Calculated properties

We ran transition-state theory on HSE06-D3(BJ)//r2SCAN+rVV10 on the reaction (O)2SiHCl* + H2O → (O)2SiH(OH)* + HCl (co-reactant's ligand exchange; following O-H* + SiHCl3 → O-SiHCl2* + HCl and then O-H* + O-SiHCl2* → (O)2SiHCl* + HCl; the grafted Si is bonded to two O of the surface) on SiO2 (amorphous, OH coverage 4.1 nm⁻²) (in-plane supercell area of 1.45 nm²) (remark: r2SCAN+rVV10 missed its lab check on barriers; one patch of a glass that a learned potential made; the saddle may be that of another motion) and found that its log10 of the reaction rate per free site (s⁻¹) from the gas phase at 1 Torr and 100 °C is -4.3, its log10 of the reaction rate per free site (s⁻¹) from the gas phase at 1 Torr and 200 °C is -3.2, its log10 of the reaction rate per free site (s⁻¹) from the gas phase at 1 Torr and 300 °C is -2.5, its log10 of the reaction rate per free site (s⁻¹) from the gas phase at 1 Torr and 400 °C is -2.0, its log_10 k(100 °C) for barrier crossing by the adsorbed reactant (k in s⁻¹) is -1.0 and its log_10 k(200 °C) for barrier crossing by the adsorbed reactant (k in s⁻¹) is 1.4.
We ran transition-state theory on rev-vdW-DF2//r2SCAN+rVV10 on the reaction BCl3(g) → BCl2* + Cl* (dissociative adsorption; BCl2 goes to the Ge rest atom and Cl to the Ge adatom) at an adatom and the nearest rest atom (bare Ge and bare Ge) on bare Ge(111)-(2×2) surface with adatoms (A = 1.66 nm² per surface cell) (remark: r2SCAN+rVV10 missed its lab check on barriers) and found that its log10 of the reaction rate per free site in s⁻¹ from the gas at 1 Torr and 300 °C is 4.4, its log10 of the reaction rate per free site in s⁻¹ from the gas at 1 Torr and 400 °C is 4.0, its log10 of the reaction rate per free site in s⁻¹ from the gas at 1 Torr and 500 °C is 3.7, its base-10 logarithm of the rate constant (s⁻¹) at 300 °C, with the adsorbed state as the initial state is 9.0, its base-10 logarithm of the rate constant (s⁻¹) at 400 °C, with the adsorbed state as the initial state is 9.5 and its base-10 logarithm of the rate constant (s⁻¹) at 500 °C, with the adsorbed state as the initial state is 10.0.
When the etch step (*Si)(*SiH)SiBr2 + HBr(g) → (*SiH)SiBr3 + *SiH (HBr breaking the Si-Si back bond; once the site has reacted with 1 HBr) on Si(110), with one H on each top Si atom (1.25 nm² cell) is calculated with transition-state theory on HSE06-D3(BJ)//r2SCAN+rVV10 with a ωB97M-V cluster correction (remark: r2SCAN+rVV10 missed its lab check on barriers; a lower path may exist), the log10 of the reaction rate per free site in s⁻¹ from the gas phase at 1 Torr and 25 °C is -27.9, the log10 of the reaction rate per free site in s⁻¹ from the gas phase at 1 Torr and 250 °C is -14.9, the log10 of the reaction rate per free site in s⁻¹ from the gas phase at 1 Torr and 600 °C is -7.9, the log10 of the forward rate constant (s⁻¹) at 25 °C, starting from the adsorbed reactant is -22.2 and the log10 of the forward rate constant (s⁻¹) at 250 °C, starting from the adsorbed reactant is -7.6.